DFT results

compound & symmetry & theory & net spin moment [μB/atom] \\
\hline
Ba$_4$Cd$_3$Sn & R-3m & r²SCAN & 0.00 \\